Crystal, Space group, System, Method, N(E) within ~0.4 eV of EF [states/eV per atom]
Ta2Al, No. 141, -, PBEsol, 0.524
Al5N4As, No. 8, "neutral Al vacancy (next to 3 N), 30-atom simulation cell", r2SCAN, 0.194
Ti5Pd, No. 123, "neutral Ti-on-Pd antisite, 24-atom simulation cell", HISS, 0.899
Ba2LaN2, C2/m, -, r2SCAN+rVV10, 0.310